Task: estimate the LDA result for wurtzite GaN with Zr on 18.8% of the cation sites and compensating vacancies on 6.25% of the cation sites (stress-free, one quasi-random Ga36Zr9N48 cell, uniform polarization reversal through the layered hexagonal structure) (remark: not checked against measurements; includes an atom's hop to another site).
Answer: polarization reversal barrier 286.4 meV per formula unit, energy offset of the reversed-polarization state from the starting state, without dopant migration 5.2 meV per formula unit and spontaneous polarization P_s (half the switched charge along c) 124.9 μC/cm²

Q: What does RPBE ΔSCF on r²SCAN+rVV10 geometries give for an N atom (in C10H24N3W; bonded to 2 C and W) of reacted W(NtBu)2(NMe2)2 (split into C10H24N3W (on Ru) and C2H6N (on Ru)) on Ru(0001) (clean surface) (coverage 0.63 per nm²) (remark: not checked against measurements; other products may be lower)?
A: The core-level N 1s binding-energy shift (relative to N bonded to 2 C and W in gaseous W(NtBu)2(NMe2)2, after adding the adsorbate-free surface's work function) is -0.19 eV.